Calculated properties

HfZrO4 (space group Pc), O_i–W_Hf complex, polar orthorhombic phase, Hf and Zr in alternate (001) planes, charge -1, spin 1/2, about C1 symmetry, nucleus: Hf with 7 O at 2.07 to 2.26 Å, 3.6 Å from the atom with the most spin
functional: DFT-HSE06
remark: hardly checked against measurements for such a metal; the isotropic part lacks core polarization
hafnium-177 hyperfine interaction tensor eigenvalue closest to zero: 8.95 MHz
intermediate-magnitude principal value of the ¹⁷⁷Hf hyperfine tensor: 9.13 MHz
largest-magnitude principal value of the ¹⁷⁷Hf hyperfine tensor: 10.8 MHz

monoclinic HfO2 (space group P21/c), Ba on Hf's site next to interstitial Li, charge 0, spin 1/2, about C1 symmetry, nucleus: Hf with 7 O at 1.96 to 2.30 Å, 2.3 Å from the atom with the most spin
functional: DFT-HSE06
remark: this charge is never the stable one; the isotropic part lacks core polarization
hafnium-177 hyperfine interaction tensor eigenvalue closest to zero: -15.5 MHz
intermediate-magnitude principal value of the ¹⁷⁷Hf hyperfine tensor: -16.5 MHz
largest-magnitude principal value of the ¹⁷⁷Hf hyperfine tensor: -18.1 MHz